InGaZnO4 (amorphous, quench rate = 270 K/ps), Zn atom (bonded to 5 O at 1.95 to 2.13 Å), quenched sample no. 6, free of defects
functional: r²SCAN with semicore states
remark: such values missed their lab check; a learned potential made the glass
⁶⁷Zn NMR quadrupolar coupling parameter C_Q: 28.6 MHz